| Compound | System | Method | Remark | Result |
|---|---|---|---|---|
| amorphous In-Ga-Zn oxide (In:Ga:Zn = 4:2:3) | O atom (bonded to 1 In, 1 Ga and 1 Zn; 3.99 Å from the defect) at an O vacancy holding one H (charge +1; as H on metal; the missing O was bonded to 3 In and 1 Zn; nearest metals In at 1.9 Å, Zn at 2.0 Å, In at 2.5 Å, In at 3.1 Å and Zn at 3.5 Å) | LAK on r2SCAN geometries | such values missed their lab check; a learned potential made the glass | ¹⁷O quadrupolar coupling constant C_Q 3.92 MHz |
| amorphous SiO2 with 4.1 OH per nm² | band of the Si-O stretch of OH bonded to Si (mixed with the motion of the slab's own bonds; the lower in wavenumber of 2 such; one mode per cell) at the reacting site before the step O-H* + Si2Cl6 → O-Si(SiCl3)Cl2* + HCl (SiCl3 = trichlorosilyl), 1.5 nm² cell | r2SCAN+rVV10 | one small patch, and a learned potential made the glass | mean bond length ⟨r⟩ of the stretching bonds 1.633 angstrom; bond-parallel Cartesian force constant k∥ between the two bonded atoms 25.9 eV/Å² |
| gas-phase reaction BH2(iBu) → BH3 + Me2C=CH2 | - | transition-state theory on CCSD(T)//ωB97M-V | not checked against measurements; the saddle lies below the separated products | log10 of the first-order rate coefficient at the high-pressure limit, in s⁻¹, at 200 °C 4.3; log10 of the first-order rate coefficient at the high-pressure limit, in s⁻¹, at 300 °C 5.9; log10 of the first-order rate coefficient at the high-pressure limit, in s⁻¹, at 400 °C 6.9 |
| gaseous GaMe2(NEtMe) | name: (ethylmethylamido)dimethylgallium | binary-encounter-Bethe (BEB) theory on Hartree-Fock orbitals with an ωB97M-V threshold | not checked against measurements | total electron impact ionisation cross-section at 50 eV 18.2 Å²; total electron impact ionisation cross-section at 70 eV 19.4 Å²; total electron impact ionisation cross-section at 100 eV 18.9 Å²; total electron impact ionisation cross-section at 200 eV 15.2 Å²; total electron impact ionisation cross-section at 500 eV 9.09 Å²; total electron impact ionisation cross-section at 1000 eV 5.59 Å² |